First-principles data

## clean Si(111)-2×2 with adatoms, band of the Si-P stretch of PH2 bonded to Si (mixed with the motion of the slab's own bonds; one mode per cell) at the reacting site after the step PH3(g) → PH2* + H* (at an adatom and the nearest rest atom (bare Si and bare Si)), 1.5 nm² cell
rev-vdW-DF2 results
remark: the product may have lower forms
mean length of the bonds involved in the stretch: 2.286 Å

## amorphous HfO2 with 6.7 OH per nm², reaction O-H* + HfCp(NMe2)3 → O-Hf(C5H5)(NMe2)2* + HNMe2 (HfCp(NMe2)3 = (cyclopentadienyl)tris(dimethylamido)hafnium) at a full inhibitor layer of methanesulfonic acid (bound by MeSO3H + OH* → CH3SO3* + H2O; 4.2 per nm²), less one molecule per cell,, 1.19 nm² cell
rev-vdW-DF2//r²SCAN+rVV10 results
remark: not checked against measurements; a spectator ligand has slipped on or left its metal; one patch of a glass that a learned potential made; the reference layer relaxed to a lower form
energy change of reaction from isolated reactants to adsorbed products: 0.75 eV

## bare Ru(0001), RuO4 adsorbed on a full inhibitor layer of methanethiol (bound by MeSH → CH3S* + ½ H2; 6.3 per nm²), less one molecule per cell,, 1.57 nm² cell
r²SCAN+rVV10 results
remark: the inhibitors move aside, over an unknown barrier
d_min(O_molecule–Ru_surface): 1.98 Å
precursor Ru height above the top non-hydrogen atom of the undisturbed layer: -0.2 Å
sum of the Bader net atomic charges over the adsorbed molecule: -1.38 e

## Zr(NEtMe)4 adsorbed on β-Si3N4(0001) with 6.0 NH2 and 6.0 NH per nm², molecular adsorbate, areal density 0.67 nm⁻²
r²SCAN+rVV10 results
length of the shortest N-H···N H-bond, measured from the surface H atom to the acceptor: 2.31 Å
largest change in Zr-N bond length on adsorption: 0.025 Å